formula  symmetry  case  functional  result
LaYCr2O6  R3  at 2.5 GPa  PBE0  net moment 0.0 μB per atom
TaB2 (tantalum diboride)  P6_3/mmc  -  MACE-MPA-0 (machine-learned potential)  lowest optical phonon at the zone centre (negative if imaginary) 80.19 cm⁻¹
rutile germanium dioxide  -  under uniaxial strain of +0.8% in the [100] direction  SevenNet-l3i5 (machine-learned potential)  energy relative to the unstrained cell 0.338 meV/atom; uniaxial stress, positive in tension 1.387 GPa
ordered Si0.5Sn0.375Ge0.125  P-43m  -  DFT (PBEsol)  density of states within about 0.2 eV of the Fermi level 0.022 states/eV per atom